compound, case, method, remark, solution energy relative to the elemental solute [eV]
413 MAX phase AlTi₄N₃, dilute O(N) defect, DFT-r2SCAN, with a chemical potential of -3.5 eV for the replaced atom, -5.07